First-principles data

crystal  symmetry  theory  density of states within about 0.4 eV of the Fermi level [states/eV per atom]  spin polarisation near the Fermi level [%]  largest spin moment on one atom [μB]
VSe2  P63/mmc  DFT-LDA  0.688  -5.62  0.608